{"compound": "wurtzite ZnO", "space_group": "P63mc", "system": "Li on Zn's site next to interstitial Li, charge 0, Cs symmetry, local vibrational mode: the 8th highest of 8, in a phonon gap", "method": "DFT (r2SCAN)", "remark": "its lab check passed, but had no case like this; the structure may be metastable in r2SCAN", "harmonic LVM isotope shift, ⁶Li substituted for ⁷Li at both of the defect's Li atoms [cm⁻¹]": 5.6}
{"compound": "wurtzite GaN", "space_group": "P63mc", "system": "Be on Ga's site next to S on N's site, charge 0, Cs symmetry, local vibrational mode: the 3rd highest of 5, mostly of atoms other than the defect's Be, in a phonon gap", "method": "DFT (r2SCAN)", "remark": "its lab check passed, but had no case like this", "harmonic frequency shift Δω for ³⁴S substituting for one ³²S at a distance of 2.14 Å from the defect's beryllium [cm⁻¹]": -8.8}